Calculated properties

We ran r2SCAN on HfTiMoZn in P4mm and found that its bulk modulus B is 134 GPa.
We ran r²SCAN+rVV10 on C12H24Cl4CuN6O8S2 in P-1 and found that its total magnetic moment per atom is 0.02 μB per atom.
We ran r2SCAN on Al6AuSr in P4/mmm (remark: metallic, and in good metals electrons carry most of the heat) and found that its electronic contribution to the thermal conductivity at 300 K (Wiedemann–Franz law) is 49 W/mK, its B/G is 1.72, its speed of sound (longitudinal) is 5.46 km/s, its transverse acoustic velocity is 3.12 km/s, its mean sound velocity vm is 3.47 km/s, its Debye temperature is 378 K and its minimum lattice thermal conductivity is 0.87 W/mK.
When Sb4Th3 in I-43d is calculated with r²SCAN+rVV10, the shortest Th–Sb bond length is 3.22 Å.
We ran r2SCAN on Ag2F11Sr in I4/mcm and found that its shortest Ag–F bond length is 1.91 Å and its shortest Sr–F bond length is 2.51 Å.
We ran r2SCAN on Ca6NP2S in P2_1/c and found that its total magnetic moment per atom is 0.10 μB per atom.
We ran r2SCAN on Ce5N6Th in C2/m and found that its total magnetic moment per atom is 0.32 μB per atom.
We ran r2SCAN on the 151Eu Mössbauer effect in Bi2BrEuO4 in P4/mmm and found that its Eu IS vs. EuF3 is 1.4 mm/s.
We ran r²SCAN+rVV10 on La3OSn in Imm2 and found that its volume per atom is 27.9 Å3/atom.
When As2Ca2Ra in P-3m1 is calculated with r²SCAN+rVV10 shifted to the HSE06 gap, the calculated energy difference ΔE (absorption onset minus band gap) is 0.07 eV, the photon energy at which the direct absorption coefficient reaches 10 μm⁻¹ is 2.66 eV, the optical absorption coefficient for vertical transitions at a wavelength of 589 nm is 0.00 per μm and the photovoltaic efficiency limit of a 0.5 μm film from direct optical transitions is 17.9 %.
When Tutton's salt K2Fe(SO4)2·6H2O is calculated with r²SCAN+U, the electric field gradient (EFG) Vzz at sulfur nuclei is -0.78 ×10²¹ V/m², the asymmetry parameter of the electric field gradient at S is 0.29, the absolute value of the nuclear quadrupole coupling constant of sulfur is 1.31 MHz and the highest S NQR frequency is 0.666 MHz.
When the 193Ir Mössbauer effect in Ir2Sc3Sn3 in P-62m is calculated with r2SCAN, the iridium isomer shift referenced to metallic iridium is 0.78 mm/s.
When SnTe5 in C2/m is calculated with r²SCAN+rVV10, the C44 is 20.5 GPa, the C55 is 11.7 GPa, the C66 is 9.6 GPa, the C15 is 0.4 GPa, the C25 is 1.6 GPa and the C35 is -8.1 GPa.
When LiDyGe in P-62m is calculated with r2SCAN, the ε″ (interband, 3 eV) is 15 and the ε″ (interband, 5 eV) is 6.2.
We ran r²SCAN+rVV10 on NdSBr in P21/c and found that its C46 is 0.3 GPa.
We ran r²SCAN+rVV10 on Br5K2Tl3 in C2/m and found that its number of 3p electrons per potassium atom in filled states is 6.0, its occupied K 3p band center relative to the valence band maximum is -12.51 eV, its number of 6s electrons per thallium atom in filled states is 1.9, its occupied Tl 6s band center relative to the valence band maximum is -3.71 eV, its number of 6p electrons per thallium atom in filled states is 0.8 and its number of 4p electrons per bromine atom in filled states is 5.5.
When AlBiIrO6 in P-31c is calculated with r2SCAN, the absolute value of the nuclear quadrupole coupling constant of aluminum is 0.995 MHz, the highest Al NQR frequency is 0.293 MHz, the electric field gradient (EFG) Vzz at oxygen nuclei is 7.56 ×10²¹ V/m², the asymmetry parameter of the electric field gradient at O is 0.47, the absolute value of the nuclear quadrupole coupling constant of oxygen is 4.68 MHz and the highest O NQR frequency is 1.35 MHz.
When C24H22Cl2CoN6O2 in P-1 is calculated with r²SCAN+rVV10 shifted to the HSE06 gap, the photon energy at which the direct absorption coefficient reaches 1 μm⁻¹ is 4.38 eV, the calculated energy difference ΔE (absorption onset minus band gap) is 0.60 eV, the photon energy at which the direct absorption coefficient reaches 10 μm⁻¹ is 6.06 eV, the optical absorption coefficient for vertical transitions at a wavelength of 589 nm is 0.00 per μm and the photovoltaic efficiency limit of a 0.5 μm film from direct optical transitions is 0.0 %.
We ran r²SCAN+U shifted to the HSE06 gap on CuCdCr4O8 in I-4m2 and found that its calculated energy difference ΔE (absorption onset minus band gap) is 0.08 eV, its photon energy at which the direct absorption coefficient reaches 10 μm⁻¹ is 2.34 eV, its optical absorption coefficient for vertical transitions at a wavelength of 589 nm is 0.00 per μm and its photovoltaic efficiency limit of a 0.5 μm film from direct optical transitions is 15.7 %.
When C7H4BrN in P2_1/c is calculated with r²SCAN+rVV10, the E(VB) − E(VB−1) is 0.00 eV.
We ran r2SCAN on MgZn2-type HoRe2 and found that its Ho 5d partial density of states at the Fermi level per eV per Ho atom is 0.36 and its Re 5d partial density of states at the Fermi level per eV per Re atom is 0.76.
When Cu6Al in R-3 is calculated with r2SCAN, the formation energy from the elements is -0.04 eV atom⁻¹.
When MgMnP2O7 in P-1 is calculated with r²SCAN+U, the shortest P–O bond length is 1.51 Å, the shortest Mg–O bond length is 2.04 Å and the shortest Mn–O bond length is 2.11 Å.
When C7Y4 in P2_1/c is calculated with r2SCAN, the effective mass of electrons is 0.93 m0.